Simulation summary

* ordered Cd0.5Hg0.5Se (space group No. 8), -0.75% (001) biaxial strain: DFT (r2SCAN) lowest Γ-point phonon frequency excluding acoustic modes (imaginary reported as negative) 18.36 cm^-1
* Cd3S2Se4Zn3 (space group No. 156), +0.8% [1-100] uniaxial strain: PET-OMat-S (machine-learned potential) cell volume per atom 25.6 Å^3/atom
* ordered NbTaGe0.5Si0.5 (space group No. 99): hybrid DFT (HSE06) cell volume per atom 16.8 Å^3/atom
* cubic GaSb, at 4.5 GPa: DFT (r2SCAN) a-axis lattice constant 5.990 Å, density 5.918 g/cm³, nearest-neighbor distance averaged over all atoms 2.594 Å, shortest Ga–X distance (X in the first shell) 2.594 Å, d_max from Ga to its first coordination shell 2.594 Å, volume change -6.851 % [lab value: GaSb (F-43m) at ambient pressure: a = 6.096 Å (300 K); GaSb (sphalerite, F-43m) at ambient pressure: density 5.619 g/cm³]
* GaHfIrMg (space group No. 216): r2SCAN-L formation energy -0.56 eV per atom
* H4In3S4Tl (space group No. 1): MACE-MPA-0+D3(BJ) (machine-learned potential) (remark: doubtful: it relaxed to a cell whose proportions differ from the given one's by over 8%) K0 15 GPa
* Ga5P3Sb2 (space group R3m): PET-OMat-S (machine-learned potential) cell volume per atom 24.3 Å^3/atom
* AgCdKS2 (space group No. 13): r2SCAN+rVV10 (remark: doubtful: it includes the strain energy of another functional's geometry) formation energy -0.82 eV per atom